At the DFT-HSE06 level, an O vacancy in an a-Al2O3 stack contacted on both sides by TiN(001) electrodes (site in the amorphous Al2O3 film with 3 Al bonds, 8.7 Å from the electrode's outermost plane at interface 2, 8.6×10¹³ cm⁻²) (remark: one site in one model; not checked against measurements) shows a scavenging energy to move this site's O into the electrode (negative if favourable), on an inner site of the electrode's N, which is pushed towards the interface or into it of 6.16 eV.